First-principles data

Crystal  Space group  Case  Functional  Result  expt.
tetragonal Fe2Pt3Pd3  P4mm  -  EAM (force field)  average volume per atom 13.9 Å³/atom  -
hcp Al  P63/mmc  -  GGA-PBE  bulk modulus 75 GPa  Al (Fm-3m): bulk modulus 70 GPa (typical value)
trigonal CrMoN2  P-3m1  -  PW91  average DOS within approximately ±0.2 eV of the Fermi level 0.646 states/eV per atom; ⟨vF⟩ 4.541 10⁵ m/s  -
monoclinic ZnSiO3  Cm  -  rigid-ion Morse (force field)  lowest zone-centre optic mode frequency (negative when imaginary) -153.4 cm^-1  -
rhombohedral CdInAlO4  R3m  at 10 GPa  GGA-PBE  ΔV/V -5.832 %  -
ilmenite-type ZnTiO3  R-3  -  GGA-PBEsol  formation enthalpy -2.49 eV atom⁻¹  formation enthalpy -309.1 kcal/mol, or -2.681 eV/atom (298 K)
orthorhombic WTiO4  Cmmm  biaxially strained by -1.5% in the (001) plane  GGA-PBEsol  maximum first-shell Ti–neighbour separation r_max 1.970 angstrom; lattice strain perpendicular to the (001) planes 1.454 %  -
monoclinic AgAlSSe  Cc  -  revPBE  calculated band gap 1.69 eV  -
monoclinic ZrSiO4  P2  at the lattice parameters of TiSiO4  GGA-PBE  calculated band gap 4.82 eV  unstrained ZrSiO4 (phase not stated): band gap 6.5 eV (approximate)
trigonal Ag2CuSn  P3m1  at 10 GPa  r²SCAN  ΔV/V -8.834 %  -
orthorhombic Sr2GaAl2Ge  Pmm2  biaxially strained by -0.75% in the (100) plane  GGA-PBEsol  average DOS within approximately ±0.2 eV of the Fermi level 0.361 states/eV per atom; E_strained − E_unstrained 1.108 meV atom⁻¹; mean biaxial stress (tension positive) -0.801 GPa  -
InSe  -  sheet, under an in-plane biaxial strain of +1%  GGA-PBEsol  calculated band gap 1.71 eV  -